Computed values

| Crystal | Space group | Functional | Result |
|---|---|---|---|
| La3NiRh2InSn2 | Amm2 | r2SCAN | La 5d PDOS at E_F (states/eV/La atom) 0.73; La 4f PDOS at E_F (states/eV/La atom) 0.099; Ni 3d PDOS at E_F (states/eV/Ni atom) 0.64; Rh 4d PDOS at E_F (states/eV/Rh atom) 0.46; In 5s PDOS at E_F (states/eV/In atom) 0.035; In 5p PDOS at E_F (states/eV/In atom) 0.69 |
| Sc-Ni-Au compound Sc3Ni8Au | R3m | r2SCAN | Sc 3d PDOS at E_F (states/eV/Sc atom) 0.31; Ni 3d PDOS at E_F (states/eV/Ni atom) 0.72; Au 5d PDOS at E_F (states/eV/Au atom) 0.057 |
| Ti-Rh-Al compound Ti6Rh7Al16 | Fm-3m | r2SCAN | Ti 3d PDOS at E_F (states/eV/Ti atom) 1.31; Rh 4d PDOS at E_F (states/eV/Rh atom) 0.34; Al 3p PDOS at E_F (states/eV/Al atom) 0.26 |
| Y2ScRu | Imm2 | r2SCAN | Y 4d PDOS at E_F (states/eV/Y atom) 0.88; Sc 3d PDOS at E_F (states/eV/Sc atom) 0.91; Ru 4d PDOS at E_F (states/eV/Ru atom) 0.26 |
| Ca-Pt-Cu-Al compound Ca2Pt3CuAl4 | P-4m2 | r2SCAN | Ca 3d PDOS at E_F (states/eV/Ca atom) 0.42; Pt 5d PDOS at E_F (states/eV/Pt atom) 0.24; Cu 3d PDOS at E_F (states/eV/Cu atom) 0.10; Al 3p PDOS at E_F (states/eV/Al atom) 0.51 |
| lanthanum titanium arsenide (LaTiAs2) | R-3m | r2SCAN | La 5d PDOS at E_F (states/eV/La atom) 0.29; La 4f PDOS at E_F (states/eV/La atom) 0.093; Ti 3d PDOS at E_F (states/eV/Ti atom) 1.17; As 4s PDOS at E_F (states/eV/As atom) 0.004; As 4p PDOS at E_F (states/eV/As atom) 0.10 |
| Ag-In-Ga compound Ag8InGa4 | C2/m | r2SCAN | Ag 4d PDOS at E_F (states/eV/Ag atom) 0.063; In 5s PDOS at E_F (states/eV/In atom) 0.15; In 5p PDOS at E_F (states/eV/In atom) 0.33; Ga 4s PDOS at E_F (states/eV/Ga atom) 0.14; Ga 4p PDOS at E_F (states/eV/Ga atom) 0.45 |
| Ba10NiTi8NbO30 | I4/mmm | r2SCAN+U | Ba 5d PDOS at E_F (states/eV/Ba atom) 0.007; Ni 3d PDOS at E_F (states/eV/Ni atom) 0.17; Ti 3d PDOS at E_F (states/eV/Ti atom) 0.001; Nb 4d PDOS at E_F (states/eV/Nb atom) 0.017; O 2p PDOS at E_F (states/eV/O atom) 0.17 |
| Ba-Pt-In compound Ba3Pt2In3 | Cmcm | r2SCAN | Ba 5d PDOS at E_F (states/eV/Ba atom) 0.58; Pt 5d PDOS at E_F (states/eV/Pt atom) 0.25; In 5s PDOS at E_F (states/eV/In atom) 0.048; In 5p PDOS at E_F (states/eV/In atom) 0.79 |
| scandium aluminum boride (ScAlB4) | Cmmm | r2SCAN | Sc 3d PDOS at E_F (states/eV/Sc atom) 0.38; Al 3p PDOS at E_F (states/eV/Al atom) 0.042; B 2p PDOS at E_F (states/eV/B atom) 0.082 |
| Chevrel phase LuMo6S8 | - | r2SCAN | Lu 5d PDOS at E_F (states/eV/Lu atom) 0.12; Lu 4f PDOS at E_F (states/eV/Lu atom) 0.001; Mo 4d PDOS at E_F (states/eV/Mo atom) 0.63; S 3p PDOS at E_F (states/eV/S atom) 0.17 |
| Ni-Pt compound Ni13Pt3 | Amm2 | r2SCAN | Ni 3d PDOS at E_F (states/eV/Ni atom) 1.31; Pt 5d PDOS at E_F (states/eV/Pt atom) 0.53 |
| Co-Ni-Cu compound CoNiCu2 | R3m | r2SCAN | Co 3d PDOS at E_F (states/eV/Co atom) 0.77; Ni 3d PDOS at E_F (states/eV/Ni atom) 0.88; Cu 3d PDOS at E_F (states/eV/Cu atom) 0.10 |
| iron cobalt aluminum boride (FeCoAlB2) | Amm2 | r2SCAN | Fe 3d PDOS at E_F (states/eV/Fe atom) 0.81; Co 3d PDOS at E_F (states/eV/Co atom) 0.92; Al 3p PDOS at E_F (states/eV/Al atom) 0.090; B 2p PDOS at E_F (states/eV/B atom) 0.12 |
| Ba-Pd-Au compound Ba6PdAu2 | Pnnm | r2SCAN | Ba 5d PDOS at E_F (states/eV/Ba atom) 0.61; Pd 4d PDOS at E_F (states/eV/Pd atom) 0.036; Au 5d PDOS at E_F (states/eV/Au atom) 0.014 |
| barium arsenide (BaAs3) | C2/m | r2SCAN+rVV10 | Ba 5d PDOS at E_F (states/eV/Ba atom) 0.034; As 4s PDOS at E_F (states/eV/As atom) 0.006; As 4p PDOS at E_F (states/eV/As atom) 0.056 |
| Y4In3Al | P4/mmm | r2SCAN | Y 4d PDOS at E_F (states/eV/Y atom) 0.58; In 5s PDOS at E_F (states/eV/In atom) 0.049; In 5p PDOS at E_F (states/eV/In atom) 0.17; Al 3p PDOS at E_F (states/eV/Al atom) 0.15 |
| Y-Rh-Cu compound Y2RhCu | P4/mmm | r2SCAN | Y 4d PDOS at E_F (states/eV/Y atom) 0.62; Rh 4d PDOS at E_F (states/eV/Rh atom) 0.41; Cu 3d PDOS at E_F (states/eV/Cu atom) 0.11 |
| barium ruthenium copper nitride (Ba2RuCuN) | P4/mmm | r2SCAN+rVV10 | Ba 5d PDOS at E_F (states/eV/Ba atom) 0.46; Ru 4d PDOS at E_F (states/eV/Ru atom) 0.58; Cu 3d PDOS at E_F (states/eV/Cu atom) 0.030; N 2p PDOS at E_F (states/eV/N atom) 0.21 |
| CaPt3Ga2 | P6/mmm | r2SCAN | Ca 3d PDOS at E_F (states/eV/Ca atom) 0.11; Pt 5d PDOS at E_F (states/eV/Pt atom) 0.13; Ga 4s PDOS at E_F (states/eV/Ga atom) 0.034; Ga 4p PDOS at E_F (states/eV/Ga atom) 0.21 |
| Sr-Ni-Zn compound SrNi2Zn | R3m | r2SCAN | Sr 4d PDOS at E_F (states/eV/Sr atom) 0.36; Ni 3d PDOS at E_F (states/eV/Ni atom) 0.98; Zn 3d PDOS at E_F (states/eV/Zn atom) 0.015 |
| Ca2Pt3GaAl4 | P-4m2 | r2SCAN | Ca 3d PDOS at E_F (states/eV/Ca atom) 0.43; Pt 5d PDOS at E_F (states/eV/Pt atom) 0.25; Ga 4s PDOS at E_F (states/eV/Ga atom) 0.059; Ga 4p PDOS at E_F (states/eV/Ga atom) 0.28; Al 3p PDOS at E_F (states/eV/Al atom) 0.48 |
| cobalt chromium telluride (CoCr3Te8) | C2/m | r2SCAN+rVV10 | Co 3d PDOS at E_F (states/eV/Co atom) 0.82; Cr 3d PDOS at E_F (states/eV/Cr atom) 0.31; Te 5s PDOS at E_F (states/eV/Te atom) 0.011; Te 5p PDOS at E_F (states/eV/Te atom) 0.47 |
| SrCuAgAs2 | P4/nmm | r2SCAN | Sr 4d PDOS at E_F (states/eV/Sr atom) 0.13; Cu 3d PDOS at E_F (states/eV/Cu atom) 0.18; Ag 4d PDOS at E_F (states/eV/Ag atom) 0.078; As 4s PDOS at E_F (states/eV/As atom) 0.026; As 4p PDOS at E_F (states/eV/As atom) 0.42 |
| yttrium americium oxide (YAm2O6) | Immm | r2SCAN | Y 4d PDOS at E_F (states/eV/Y atom) 0.029; Am 6d PDOS at E_F (states/eV/Am atom) 0.022; Am 5f PDOS at E_F (states/eV/Am atom) 1.29; O 2p PDOS at E_F (states/eV/O atom) 0.20 |
| Ca-Au-Al compound CaAu4Al3 | P4/mmm | r2SCAN | Ca 3d PDOS at E_F (states/eV/Ca atom) 0.33; Au 5d PDOS at E_F (states/eV/Au atom) 0.090; Al 3p PDOS at E_F (states/eV/Al atom) 0.45 |
| rubidium lutetium copper selenide (RbLuCuSe3) | Cmcm | r2SCAN+rVV10 | Lu 5d PDOS at E_F (states/eV/Lu atom) 0.13; Lu 4f PDOS at E_F (states/eV/Lu atom) 0.020; Cu 3d PDOS at E_F (states/eV/Cu atom) 1.06; Se 4p PDOS at E_F (states/eV/Se atom) 0.99 |
| Rh-Au-Zn compound Rh3AuZn4 | Pmmm | r2SCAN | Rh 4d PDOS at E_F (states/eV/Rh atom) 0.53; Au 5d PDOS at E_F (states/eV/Au atom) 0.048; Zn 3d PDOS at E_F (states/eV/Zn atom) 0.011 |
| DyRuAsO | P4/nmm | r2SCAN | Dy 5d PDOS at E_F (states/eV/Dy atom) 0.058; Ru 4d PDOS at E_F (states/eV/Ru atom) 0.71; As 4s PDOS at E_F (states/eV/As atom) 0.001; As 4p PDOS at E_F (states/eV/As atom) 0.11; O 2p PDOS at E_F (states/eV/O atom) 0.013 |
| Ca-La compound Ca5La | P-62m | r2SCAN | Ca 3d PDOS at E_F (states/eV/Ca atom) 0.54; La 5d PDOS at E_F (states/eV/La atom) 1.16; La 4f PDOS at E_F (states/eV/La atom) 0.053 |
| Ni-Au-Zn compound Ni2Au2Zn3 | C2/m | r2SCAN | Ni 3d PDOS at E_F (states/eV/Ni atom) 0.80; Au 5d PDOS at E_F (states/eV/Au atom) 0.073; Zn 3d PDOS at E_F (states/eV/Zn atom) 0.009 |
| barium aluminum oxide (Ba3AlO5) | I4/mcm | r2SCAN | Ba 5d PDOS at E_F (states/eV/Ba atom) 0.062; Al 3p PDOS at E_F (states/eV/Al atom) 0.004; O 2p PDOS at E_F (states/eV/O atom) 0.84 |